1. Au4PbGeP4 (Amm2, No. 38), +2.25% biaxial strain in the (010) plane: PET-OMat-S (machine-learned potential) cell volume per atom 21.7 Å3/atom